DFT results

crystal; case; functional; E_vac − E_F [eV]
ordered Sb2S1.5Te1.5; neutral antisite Sb on the S sublattice (6-fold site) in a sheet, 20 atoms/cell; PBE+D3(BJ); 5.15